stibnite Sb2S3, Pt at the Sb position, on the 4c site with 5 S neighbours at a mean 2.70 Å / r2SCAN+rVV10 (remark: this charge state isn't settled) / r_min(Pt–S), charge state q = -3 2.26 Å / distance of the Pt atom from the lattice site, charge -3 1.41 Å